Computed values

Crystal, Symmetry, Case, Theory, Result
Ca2MgCo2, Immm, in the unit cell of Ca2MgRh2, DFT-PBEsol, calculated band gap 0.00 eV
SrPd2In, R-3m, -, SevenNet-l3i5 (machine-learned potential), shear modulus (Hill average) 20.44 GPa; Young's modulus (Hill average) 53.88 GPa; energy relative to the P63/mmc structure 0.61 meV/atom; Poisson's ratio (Hill average) 0.318; longitudinal speed of sound in a polycrystal 3.280 km/s; transverse speed of sound in a polycrystal 1.693 km/s
AuGaTeSe, P4mm, -, TPSS, density of states within about 0.2 eV of the Fermi level 0.365 states/eV per atom
Ni5Ag2Sb, I4/mmm, -, DFT-HSE06, calculated band gap 0.00 eV
NbPt4Se8Te2, P3m1, at 1 GPa, rVV10, volume 22.7 Å³/atom
Pb2ZnS2Se, Cmc21, -, DFT-PBEsol, formation energy -0.47 eV/atom
IrNi3, C2/m, -, DFT-r2SCAN, net magnetic moment 0.67 μB/atom
Ta8Hg, I4/mmm, uniaxial strain ε = +2.4% along [110], DFT-r2SCAN, volume 18.5 Å³/atom